Computed values

Formula & System & Functional & Remark & gas-phase electronic component of the free-energy barrier at 25 °C [kJ/mol] & Solvation part of ΔG$_{act}$ (continuum model, T = 25 °C) [kJ/mol] & Zero-point component ΔE$_{ZPE}$ of the Gibbs activation energy at 25 °C [kJ/mol] & Thermal enthalpy term in the activation free energy at 25 °C [kJ/mol] & Entropic component of the activation free energy (−TΔS, 25 °C) [kJ/mol] \\
\hline
NbO(OH)2-NHNbO(OH)2 + H3PO4 reaction in water (Nb–N cleavage, cluster model of an oxidized Nb nitride surface) & 3 extra explicit H2O, [etchant] = 1 M, incoming ligand coordinates to the metal first & ωB97M-V/SMD//B3LYP-D4 & this method missed its lab check; another path, with a much lower barrier, may be taken instead; the metal has fewer neighbors than in many solids, so may react far more easily than its film; the metal may hold too few waters; ωB97M-V's barriers on metals are below measured ones; forms with a further bridge, which can be much lower, were left out & 183.7 & -170.6 & 3.4 & -1.4 & 3.2 \\
Ge-O bond breaking by OH⁻(aq) in GeO$_{2}$ modeled as a Ge(OH)$_{2}$F-OGe(OH)$_{3}$ cluster & explicit solvation by 3 further H2O, 1 mol dm⁻³ etchant, by an associative mechanism & ωB97M-V/SMD//B3LYP-D4 & this method missed its lab check & 34.5 & 20.2 & -0.3 & -3.4 & 6.6 \\
aqueous cleavage of the Si-N bond of Si(NH2)-NH at a corner of the cage Si4(NH)6, whose other corners bear H (a cluster model of silicon nitride) by acid hydrolysis with H3O⁺ & explicit solvation by 3 further H2O, 1 mol dm⁻³ etchant, by an associative mechanism & ωB97M-V/SMD//B3LYP-D4 & this method missed its lab check; ωB97M-V's Si-N barriers are far below those from measured etch rates & 13.2 & -6.8 & 2.7 & -2.6 & 5.9 \\
aqueous-phase oxidation by peroxyacetic acid of the Si-Si bond in silicon modeled as a SiH(OH)$_{2}$-SiH$_{3}$ cluster & 3 extra explicit H2O, [etchant] = 1 M, multistep oxidation pathway & ωB97M-V/SMD//B3LYP-D4 & this method missed its lab check & 1.5 & 5.4 & 7.6 & -4.7 & 62.2 \\